Within r2SCAN+rVV10, Cl2 on fluorinated anatase TiO2(101), 5.2 terminal + 5.2 bridging F per nm² (intact molecule, surface coverage 0.86 nm^-2) is found to have a d_min(Cl_ads···Ti_surf), nonbonded of 4.04 angstrom and a largest change in Cl-Cl bond length on adsorption of 0.001 angstrom.